DFT results

| crystal | symmetry | functional | result |
|---|---|---|---|
| orthorhombic ScCuBaSeS2 | Cmcm | r²SCAN + SOC | spin splitting ΔEVB 0.00 meV; α (VB spin splitting) 0.00 eV Å; spin splitting of the conduction band 0.00 meV; conduction-band spin-splitting coefficient α 0.00 eV Å |
| NbCoSn | F-43m | r²SCAN + SOC | spin splitting ΔEVB 59 meV; spin splitting of the conduction band 0.00 meV; conduction-band spin-splitting coefficient α 0.07 eV Å |
| orthorhombic PtBaS2 | Cmcm | r²SCAN + SOC | spin splitting ΔEVB 0.00 meV; α (VB spin splitting) 0.00 eV Å; spin splitting of the conduction band 0.00 meV; conduction-band spin-splitting coefficient α 0.00 eV Å |
| monoclinic P2Se | Pm | r²SCAN + SOC | spin splitting ΔEVB 51 meV; spin splitting of the conduction band 13 meV |
| monoclinic ZrGaF5 | P21/c | r²SCAN + SOC | spin splitting ΔEVB 0.00 meV; α (VB spin splitting) 0.00 eV Å; spin splitting of the conduction band 0.00 meV; conduction-band spin-splitting coefficient α 0.00 eV Å |
| monoclinic InSb2S4F | C2/m | r²SCAN + SOC | spin splitting ΔEVB 0.00 meV; α (VB spin splitting) 0.00 eV Å; spin splitting of the conduction band 0.00 meV; conduction-band spin-splitting coefficient α 0.00 eV Å |
| Sr2Bi2S5 | P-3m1 | r²SCAN + SOC | spin splitting ΔEVB 0.00 meV; α (VB spin splitting) 0.00 eV Å; spin splitting of the conduction band 0.00 meV; conduction-band spin-splitting coefficient α 0.00 eV Å |
| La(SO4)Br | C2/m | r²SCAN + SOC | spin splitting ΔEVB 0.00 meV; α (VB spin splitting) 0.00 eV Å; spin splitting of the conduction band 0.00 meV; conduction-band spin-splitting coefficient α 0.00 eV Å |
| triclinic AuTlH2Cl8 | P-1 | r²SCAN + SOC | spin splitting ΔEVB 0.00 meV; α (VB spin splitting) 0.00 eV Å; spin splitting of the conduction band 0.00 meV; conduction-band spin-splitting coefficient α 0.00 eV Å |
| triclinic ScPSe3S | P-1 | r²SCAN + SOC | spin splitting ΔEVB 0.00 meV; α (VB spin splitting) 0.00 eV Å; spin splitting of the conduction band 0.00 meV; conduction-band spin-splitting coefficient α 0.00 eV Å |
| double perovskite MoZnBa2O6 | - | r²SCAN + SOC | spin splitting ΔEVB 0.00 meV; α (VB spin splitting) 0.00 eV Å; spin splitting of the conduction band 0.00 meV; conduction-band spin-splitting coefficient α 0.00 eV Å |
| monoclinic V2LiNaO6 | C2/c | r²SCAN + SOC | spin splitting ΔEVB 0.00 meV; α (VB spin splitting) 0.00 eV Å; spin splitting of the conduction band 0.00 meV; conduction-band spin-splitting coefficient α 0.00 eV Å |